Calculated properties

| compound | symmetry | system | method | remark | result |
|---|---|---|---|---|---|
| NiAl | P2₁3, No. 198 | - | RPA@r2SCAN | - | energy relative to the CsCl-type phase 23.63 meV atom⁻¹ |
| Pb₃Zn₂CdS₃Se₃ | Cm, No. 8 | - | HSE | - | V/N 28 A^3/atom |
| TiNb₁₁ | Cmmm, No. 65 | -3% uniaxial deformation along [100] | HISS | - | calculated bandgap 0.0 eV |
| V2CoNiSi2 | P-4m2 | - | optB88-vdW | doubtful: it includes the strain energy of another functional's geometry | ΔH_f -0.4 eV atom⁻¹ |